First-principles data

According to r2SCAN with HSE06 band edges, a Mn dopant on an Al site (Mn_Al) in ordered Ga0.125Al0.875N (Cm) (alloy with ordered site occupancy, 4b crystallographic site with 4 adjacent nitrogen atoms, 1.89 Å away on average) (remark: this method missed its lab check on levels) has a zero-phonon line for hole capture in charge state -1 of 2.65 eV, a Franck–Condon relaxation energy on hole trapping by the -1 charge state of 0.68 eV, a mean phonon energy ħω for hole capture at q = -1 of 73 meV, a lower-bound Huang-Rhys factor for capture of a hole by the defect with charge -1 of 9.4, a classical energy barrier for hole capture by multiphonon emission at charge -1 of 1.42 eV and a luminescence band width at 300 K for capture of a hole by the defect with charge -1 of 0.56 eV.

At the r2SCAN with HSE06 band edges level, a vanadium dopant on a Cd site in cubic cadmium(II) sulfide (F-43m) (remark: a charge may not be stable; this method missed its lab check on levels) shows a 0–0 transition energy for electron capture starting from charge state +2 of 1.92 eV, a relaxation energy for electron capture in charge state +2 of 0.40 eV, a mean phonon energy E_ph for capture of an electron by the +2 charge state of 37 meV, a lower bound on the HR factor for electron capture at charge +2 of 10.9, a classical electron capture barrier for charge state +2 of 1.44 eV and a full width at half maximum of the emission band at 300 K for electron capture at charge +2 of 0.36 eV.

According to HSE06, an Ag dopant on a Zn site (Ag_Zn) in ordered Mg0.25Zn0.75Se (P-43m) (alloy with ordered site occupancies) has a 0–0 transition energy for electron capture starting from charge state 0 of 2.10 eV, a relaxation energy for electron capture in charge state 0 of 0.25 eV, a mean phonon energy E_ph for capture of an electron by the 0 charge state of 25 meV, a lower bound on the HR factor for electron capture at charge 0 of 10.0, a classical electron capture barrier for charge state 0 of 3.47 eV and a free-to-bound emission peak (radiative electron capture, initial q = 0) of 1.85 eV.

According to DD-RSH-CAM, Pd at an interstitial site (Pd_i) in cubic dysprosium(III) oxide (remark: a lower state may be missing; this method missed its lab check on levels) has a 0–0 transition energy for electron capture starting from charge state +2 of 3.83 eV, a relaxation energy for electron capture in charge state +2 of 1.36 eV, a mean phonon energy E_ph for capture of an electron by the +2 charge state of 61 meV, a lower bound on the HR factor for electron capture at charge +2 of 22.4, a classical electron capture barrier for charge state +2 of 1.12 eV and a free-to-bound emission peak (radiative electron capture, initial q = +2) of 2.47 eV.

At the HSE06 level, Ag at an interstitial site (Ag_i) in Al7BN8 (Cm) (alloy with ordered site occupancies) (remark: a lower state may be missing; this method missed its lab check on levels) shows a zero-phonon line for hole capture in charge state 0 of 3.54 eV, a Franck–Condon relaxation energy on hole trapping by the 0 charge state of 1.41 eV, a mean phonon energy ħω for hole capture at q = 0 of 79 meV, a lower-bound Huang-Rhys factor for capture of a hole by the defect with charge 0 of 17.8, a classical energy barrier for hole capture by multiphonon emission at charge 0 of 0.80 eV and a luminescence peak if a centre of charge 0 captures a hole radiatively of 2.13 eV.

According to HSE06, a C dopant on a Zn site (C_Zn) in ordered Mg0.5Zn0.5Se (P-4m2) (alloy with ordered site occupancies) has a zero-phonon line for hole capture in charge state 0 of 1.76 eV, a Franck–Condon relaxation energy on hole trapping by the 0 charge state of 0.81 eV, a mean phonon energy ħω for hole capture at q = 0 of 20 meV, a lower-bound Huang-Rhys factor for capture of a hole by the defect with charge 0 of 39.6, a classical energy barrier for hole capture by multiphonon emission at charge 0 of 0.28 eV and a luminescence peak if a centre of charge 0 captures a hole radiatively of 0.95 eV.

At the DD-RSH-CAM level, Sn on As's site in Al4Sb3As (P-43m) (an ordered alloy) (remark: this method missed its lab check on levels) shows a 0–0 transition energy for electron capture starting from charge state 0 of 1.13 eV.

At the DD-RSH-CAM level, interstitial Pd in InAl7N8 (Cm) (an ordered alloy) (remark: a lower state may be missing; this method missed its lab check on levels) shows a 0–0 transition energy for electron capture starting from charge state +1 of 3.10 eV, a relaxation energy for electron capture in charge state +1 of 0.95 eV, a free-to-bound emission peak (radiative electron capture, initial q = +1) of 2.15 eV and a full width at half maximum of the emission band at 300 K for electron capture at charge +1 of 0.63 eV.

According to r2SCAN+rVV10 with HSE06 band edges, interstitial Pd in zinc-blende CdTe (F-43m) (remark: a lower state may be missing) has a 0–0 transition energy for electron capture starting from charge state +1 of 1.24 eV, a relaxation energy for electron capture in charge state +1 of 0.14 eV, a mean phonon energy E_ph for capture of an electron by the +1 charge state of 15 meV, a lower bound on the HR factor for electron capture at charge +1 of 9.0, a classical electron capture barrier for charge state +1 of 2.25 eV and a full width at half maximum of the emission band at 300 K for electron capture at charge +1 of 0.20 eV.

At the HSE06 level, Ce on Y's site in YAG (Y3Al5O12) (Ia-3d) (remark: not checked against measurements) shows a 0–0 transition energy for electron capture starting from charge state +1 of 3.22 eV, a relaxation energy for electron capture in charge state +1 of 1.12 eV, a mean phonon energy E_ph for capture of an electron by the +1 charge state of 79 meV, a lower bound on the HR factor for electron capture at charge +1 of 14.3, a classical electron capture barrier for charge state +1 of 0.98 eV and a free-to-bound emission peak (radiative electron capture, initial q = +1) of 2.10 eV.

At the HSE06 level, a P dopant on an O site (P_O) in zircon (ZrSiO4) (remark: not checked against measurements) shows a zero-phonon line for hole capture in charge state -1 of 3.91 eV, a Franck–Condon relaxation energy on hole trapping by the -1 charge state of 0.87 eV, a mean phonon energy ħω for hole capture at q = -1 of 73 meV, a lower-bound Huang-Rhys factor for capture of a hole by the defect with charge -1 of 11.9, a classical energy barrier for hole capture by multiphonon emission at charge -1 of 2.66 eV and a luminescence peak if a centre of charge -1 captures a hole radiatively of 3.04 eV.

At the HSE06 level, a Ni dopant on an Al site (Ni_Al) in ordered In0.5Al0.5P (P-4m2) (remark: this method missed its lab check on levels) shows a zero-phonon line for hole capture in charge state -2 of 1.77 eV, a Franck–Condon relaxation energy on hole trapping by the -2 charge state of 0.18 eV, a mean phonon energy ħω for hole capture at q = -2 of 28 meV, a lower-bound Huang-Rhys factor for capture of a hole by the defect with charge -2 of 6.4, a classical energy barrier for hole capture by multiphonon emission at charge -2 of 3.49 eV and a luminescence peak if a centre of charge -2 captures a hole radiatively of 1.59 eV.

At the DD-RSH-CAM level, a Ca dopant on a Ga site (Ca_Ga) in ordered Ga0.25Al0.75P (P-43m) (alloy with ordered site occupancies) (remark: not converged with the cell's size; a lower state may be missing; this method missed its lab check on levels) shows a 0–0 transition energy for electron capture starting from charge state 0 of 1.96 eV, a relaxation energy for electron capture in charge state 0 of 0.26 eV, a mean phonon energy E_ph for capture of an electron by the 0 charge state of 35 meV, a lower bound on the HR factor for electron capture at charge 0 of 7.4, a classical electron capture barrier for charge state 0 of 2.77 eV and a free-to-bound emission peak (radiative electron capture, initial q = 0) of 1.70 eV.

At the r2SCAN with HSE06 band edges level, Ti on Ta's site in B-Ta2O5 (C2/c) (remark: this method missed its lab check on levels) shows a 0–0 transition energy for electron capture starting from charge state 0 of 3.90 eV, a relaxation energy for electron capture in charge state 0 of 1.14 eV, a mean phonon energy E_ph for capture of an electron by the 0 charge state of 54 meV, a lower bound on the HR factor for electron capture at charge 0 of 21.1, a classical electron capture barrier for charge state 0 of 1.67 eV and a full width at half maximum of the emission band at 300 K for electron capture at charge 0 of 0.66 eV.

According to DD-RSH-CAM, a Pd dopant on a Ga site (Pd_Ga) in CuAu-ordered Ga0.5Al0.5As (alloy with ordered site occupancies) has a 0–0 transition energy for electron capture starting from charge state 0 of 1.32 eV, a relaxation energy for electron capture in charge state 0 of 0.13 eV, a mean phonon energy E_ph for capture of an electron by the 0 charge state of 30 meV, a lower bound on the HR factor for electron capture at charge 0 of 4.3, a classical electron capture barrier for charge state 0 of 2.80 eV and a free-to-bound emission peak (radiative electron capture, initial q = 0) of 1.20 eV.

According to HSE06, a Mn dopant on a Zr site (Mn_Zr) in ordered Hf0.5Zr0.5O2 (P2_1) (alloy with ordered site occupancies) (remark: this method missed its lab check on levels) has a 0–0 transition energy for electron capture starting from charge state -1 of 3.04 eV, a relaxation energy for electron capture in charge state -1 of 1.56 eV, a mean phonon energy E_ph for capture of an electron by the -1 charge state of 68 meV, a lower bound on the HR factor for electron capture at charge -1 of 23.1, a classical electron capture barrier for charge state -1 of 0.35 eV and a free-to-bound emission peak (radiative electron capture, initial q = -1) of 1.47 eV.

According to r2SCAN with HSE06 band edges, a Sn dopant on a Se site (Sn_Se) in ordered ZnSe0.25S0.75 (P-43m) (alloy with ordered site occupancies) has a 0–0 transition energy for electron capture starting from charge state +1 of 1.60 eV, a relaxation energy for electron capture in charge state +1 of 0.43 eV, a mean phonon energy E_ph for capture of an electron by the +1 charge state of 23 meV, a lower bound on the HR factor for electron capture at charge +1 of 19.3, a classical electron capture barrier for charge state +1 of 0.79 eV and a full width at half maximum of the emission band at 300 K for electron capture at charge +1 of 0.36 eV.

According to r2SCAN+rVV10 with HSE06 band edges, a Si dopant on a Cd site (Si_Cd) in ordered Mg0.75Cd0.25Te (P-43m) (alloy with ordered site occupancies) has a zero-phonon line for hole capture in charge state 0 of 1.48 eV, a Franck–Condon relaxation energy on hole trapping by the 0 charge state of 0.37 eV, a mean phonon energy ħω for hole capture at q = 0 of 20 meV, a lower-bound Huang-Rhys factor for capture of a hole by the defect with charge 0 of 18.2, a classical energy barrier for hole capture by multiphonon emission at charge 0 of 0.85 eV and a luminescence band width at 300 K for capture of a hole by the defect with charge 0 of 0.33 eV.

At the r2SCAN+rVV10 with HSE06 band edges level, interstitial Pt in AlSb (F-43m) (remark: a lower state may be missing) shows a zero-phonon line for hole capture in charge state -2 of 1.40 eV, a Franck–Condon relaxation energy on hole trapping by the -2 charge state of 0.16 eV, a mean phonon energy ħω for hole capture at q = -2 of 32 meV, a classical energy barrier for hole capture by multiphonon emission at charge -2 of 2.39 eV and a luminescence band width at 300 K for capture of a hole by the defect with charge -2 of 0.23 eV.

At the HSE06 level, a Nb dopant on a Ge site (Nb_Ge) in rutile germanium oxide (P4_2/mnm) (remark: this method missed its lab check on levels) shows a zero-phonon line for hole capture in charge state 0 of 2.88 eV, a Franck–Condon relaxation energy on hole trapping by the 0 charge state of 0.86 eV, a mean phonon energy ħω for hole capture at q = 0 of 90 meV, a lower-bound Huang-Rhys factor for capture of a hole by the defect with charge 0 of 9.6, a classical energy barrier for hole capture by multiphonon emission at charge 0 of 1.18 eV and a luminescence peak if a centre of charge 0 captures a hole radiatively of 2.02 eV.

At the r2SCAN with HSE06 band edges level, Pt on La's site in cubic La2O3 (Ia-3) (on the 24d site with 6 O neighbours at a mean 2.45 Å) shows a zero-phonon line for hole capture in charge state -3 of 2.79 eV, a Franck–Condon relaxation energy on hole trapping by the -3 charge state of 0.96 eV, a mean phonon energy ħω for hole capture at q = -3 of 57 meV, a lower-bound Huang-Rhys factor for capture of a hole by the defect with charge -3 of 16.8, a classical energy barrier for hole capture by multiphonon emission at charge -3 of 0.87 eV and a luminescence band width at 300 K for capture of a hole by the defect with charge -3 of 0.62 eV.